Computed values

crystal  symmetry  method  calculated band gap [eV]
triclinic Ca16 O32 Si7 Ti1  P1  DFT-HSE06  6.4